Q: What does rVV10 give for a sheet of Mg₂SeI₂ (P3̄m1, No. 164) (3 layers)?
A: The E_vac − E_CBM is 3.9 eV.

Task: estimate the HSE06 result for FrNa₂Li₂CuP₂ (C2/m, No. 12).
Answer: ρ 3.343 g/cm³, mean nearest-neighbor separation 2.670 angstrom, lattice parameter a 9.196 angstrom, length of lattice vector b 5.312 angstrom, c lattice constant 8.979 angstrom and interaxial angle β in the conventional cell 112.3 degrees

Task: estimate the PBEsol result for Ba₃Ge₂Si₂ (Immm, No. 71).
Answer: N(E) within ~0.4 eV of EF 0.560 states/eV per atom

Task: estimate the MS-PBEl result for a neutral S interstitial in Pb4SSe3 (Pmm2) (32-atom cell, from the pure elements) (remark: doubtful: it includes the strain energy of another functional's geometry).
Answer: ΔEf 1.6 eV

Task: estimate the HSE06 result for the v_Sn⁰ defect (6-fold site) in Sn₃P₄ (R3̄m, No. 166) (28-atom cell, Sn-rich) (remark: doubtful: it includes the strain energy of another functional's geometry).
Answer: ΔEf 2.8 eV

Q: What does r2SCAN give for the (100) surface of Li2SrAsH (Cmcm) (4.2 Å film)?
A: The E_vac − E_CBM is 1.8 eV.

Q: What does HSE06 give for a (112̄0)-oriented NaGeP surface (P6₃mc, No. 186) (7.2 Å film)?
A: The mean nearest-neighbor separation is 2.514 angstrom, the film thickness (nucleus to nucleus) is 5.666 angstrom and the shortest interatomic distance d_min is 2.290 angstrom.

Task: estimate the HSE06 result for the Ga_Sb defect (4-fold site) in Sr₂Ir₄InSb₃ (C222, No. 21) (1 in 9).
Answer: N(E) within ~0.4 eV of EF 0.405 states/eV per atom

Task: estimate the HSE06+D3(BJ) result for the Sc_Ta defect (4-fold site) in Ta₂W₂S₇Te (P1, No. 1) (1 in 4) (remark: doubtful: it includes the strain energy of another functional's geometry).
Answer: energy of substitution -0.1 eV

Q: What does LDA give for Ga₃Al₂P₅ (Imm2, No. 44)?
A: The calculated minimum direct energy gap is 1.604 eV.

Task: estimate the HSE06 result for the Zr_Pu defect (next to 6 B, 2 Pu and 12 Rh) in Pu₂Ir₃Rh₃B₄ (P6/mmm, No. 191) (1 in 4).
Answer: N(E) within ~0.4 eV of EF 0.295 states/eV per atom, spin polarization P close to the Fermi level 5.13 %, total magnetization of the cell 15.07 μB and maximum atom-resolved spin moment 4.885 μB

Q: What does LC-ωPBE give for KNbO₃ (Amm2, No. 38)?
A: The calculated max. energy gap near EF is 8.734 eV and the calculated energy gap between occupied and unoccupied states is 8.734 eV.

Q: What does optB88-vdW give for the v_Pd⁰ defect in SrPd₂ZnGa (I4̄m2, No. 119) (25-atom cell)?
A: The N(E) within ~0.4 eV of EF is 0.450 states/eV per atom.

Task: estimate the PBEsol result for a (110)-oriented LaYInGa surface (F4̄3m, No. 216) (7.9 Å film).
Answer: N(E) within ~0.2 eV of EF 1.226 states/eV per atom

Q: What does MS-B86bl give for a (010)-oriented FrRbCu₂Te₂ surface (Cm, No. 8) (8.7 Å film)?
A: The ionization energy is 3.8 eV.

Task: estimate the LDA result for a (100)-oriented BaSr₂CaSb₂O surface (I4mm, No. 107) (9.9 Å film).
Answer: ionization energy 2.2 eV

Task: estimate the r2SCAN result for the v_Ga⁰ defect in Ca₄CuGa (I422, No. 97) (24-atom cell, from the pure elements).
Answer: ΔEf 1.1 eV

Q: What does r2SCAN give for a (010)-oriented RuSbAs surface (P2₁/c, No. 14) (12.8 Å film)?
A: The E_vac − E_CBM is 4.8 eV.

Task: estimate the PBEsol result for Ba₆Mo₃WO₁₈ (R3, No. 146).
Answer: conduction-band effective mass 3.32 m0

Q: What does MGGAC give for the (100) surface of ScRh2Si2 (I4/mmm) (5.9 Å film)?
A: The vacuum work function is 4.6 eV.

Q: What does r2SCAN+rVV10 give for a (110)-oriented MgZnTe₂ surface (I4̄2d, No. 122) (11.1 Å film)?
A: The E_vac − E_CBM is 3.2 eV.

Q: What does MS-B86bl give for Pd₂Ge (P31m, No. 157)?
A: The N(E) within ~0.4 eV of EF is 0.244 states/eV per atom.

Task: estimate the PBEsol result for the In_Mg defect in MgYCu (Pbcm, No. 57) (1 in 8).
Answer: energy of substitution -0.8 eV

Q: What does PET-OMat-S (machine-learned potential) give for Y₄SiPSe₂ (P2/m, No. 10)?
A: The volume per atom is 24 A^3/atom.

Task: estimate the rev-vdW-DF2 result for the Ni_Rh defect in RhTe₆I₃ (R3̄c, No. 167) (1 in 4).
Answer: total magnetization of the cell 0.998 μB and maximum atom-resolved spin moment 0.424 μB

Task: estimate the PET-OMat-S (machine-learned potential) result for Cd₃ZnTe₄ (I4̄2m, No. 121).
Answer: bulk modulus K 36 GPa

Task: estimate the HSE06 result for a (001)-oriented WPt₂ surface (Cmcm, No. 63) (6.8 Å film).
Answer: vacuum work function 5.3 eV

Task: estimate the HSE06+D3(BJ) result for In₃Ga₅Se₆S₂ (Pm, No. 6).
Answer: calculated max. energy gap near EF 1.597 eV and calculated energy gap between occupied and unoccupied states 1.597 eV

Task: estimate the PET-OMat-S (machine-learned potential) result for the v_Ge⁰ defect (site 3 of 5) in SnGe₅Si₈ (R3m, No. 160) (42-atom cell, from the pure elements) (remark: doubtful: a label or description may not fit the structure that was computed).
Answer: ΔEf 0.6 eV

Task: estimate the HSE06+D3(BJ) result for the S_Se defect in 2H-NbSe₂ (1 in 16) (remark: doubtful: the cells may differ in a second way, such as a distortion that only some of them made, so their differences needn't come from the stated change).
Answer: N(E) within ~0.4 eV of EF 0.511 states/eV per atom

Task: estimate the PBEsol result for RbAg₃Se₂ (P3̄m1, No. 164).
Answer: low-frequency dielectric constant 8

Q: What does r2SCAN give for NaAcPb2SeS3 (Imm2)?
A: The hole eff. mass (directional harmonic avg.) is 0.463 m0 and the formation energy referenced to the I4̄m2 phases of NaAcPb₂S₄ and NaAcPb₂Se₄ is 16.23 meV atom⁻¹.